DFT results

When the aqueous half-reaction [Co(C3H4N2)(H2O)5]³⁺ + e⁻ ⇌ [Co(C3H4N2)(H2O)5]²⁺ (ligand, in any protonation state: imidazole) is calculated with PBE0-D3(BJ)/SMD//B3LYP-D4 with 12 explicit outer waters (remark: the method's mean absolute error on like measurements is 0.19 V; a ligand is largely a radical, so the oxidation state is only formal; a species may have a lower form), the standard electrode potential vs SHE is 2.20 V.

When the aqueous half-reaction [CrF4(H2O)2]⁻ + e⁻ ⇌ [CrF4(H2O)]²⁻ + H2O is calculated with ωB97M-V/SMD//B3LYP-D4 with 12 explicit outer waters (remark: the method's mean absolute error on like measurements is 0.19 V), the standard electrode potential vs SHE is -1.00 V.

We ran PBE0-D3(BJ)/SMD//B3LYP-D4 with no outer waters and a literature proton hydration energy on the aqueous half-reaction [RuOF4(H2O)] + 2 e⁻ ⇌ [RuF4(OH)2]²⁻ (remark: the same calculation in ωB97M-V/SMD missed its lab check; the method's mean absolute error on like measurements is 0.38 V) and found that its standard electrode potential vs SHE is 1.61 V.

We ran r²SCAN-D4/SMD//B3LYP-D4 with 12 explicit outer waters on the aqueous half-reaction [CrO2Cl2(OH)]⁻ + H2O + 3 H⁺ + 3 e⁻ ⇌ [CrCl2(OH)2(H2O)2]⁻ (remark: the method's mean absolute error on like measurements is 0.30 V; a species often fell apart among outer waters) and found that its standard electrode potential vs SHE is 1.10 V.